First-principles data

* Ga4Al2P3Sb3 (No. 115), P-4m2-ordered, unlike-pair fraction 22%: PBE+D3(BJ) (remark: doubtful: it includes the strain energy of another functional's geometry) energy relative to the P-4m2 order with 44% unlike pairs -1.011 meV/atom